free-standing (112) slab of tetragonal (P42/nmc) Hf0.5Zr0.5O2 with 8 cation layers, indexed on a 3.6 × 3.6 × 5.2 Å cell, Hf and Zr in alternate planes, in-plane lattice relaxed, with areas as cut, bare; PBEsol on r2SCAN+rVV10 geometries (remark: not checked against measurements); energy of the crystal that it was cut from relative to the bulk monoclinic (P21/c) phase: 106.6 meV per cation
a free-standing (100) film of 6 cation layers cut from polar orthorhombic (Pca21) HfO2, polar axis c, with 2 NH3 taken up on each face per 25 Å² cell; LDA on r2SCAN+rVV10 geometries (remark: not checked against measurements); energy of the crystal that it was cut from relative to the bulk monoclinic (P21/c) phase: 48.6 meV per cation
a free-standing (112) film of 8 cation layers cut from tetragonal (P42/nmc) ZrO2, indexed on a 3.6 × 3.6 × 5.2 Å cell, with 1 H2O taken up on each face per 37 Å² cell; one-shot HSE06 on r2SCAN+rVV10 orbitals and geometries (remark: not checked against measurements); energy of the crystal that it was cut from relative to the bulk monoclinic (P21/c) phase: 96.6 meV per cation